Calculations on CaTaVO$_6$ in #8 with r2SCAN (remark: doubtful: the cell and its end members may not have kept one structure) yield an alloy formation enthalpy from the C2/m parent compounds CaV$_2$O$_6$ and CaTa$_2$O$_6$ of 15.15 meV atom⁻¹.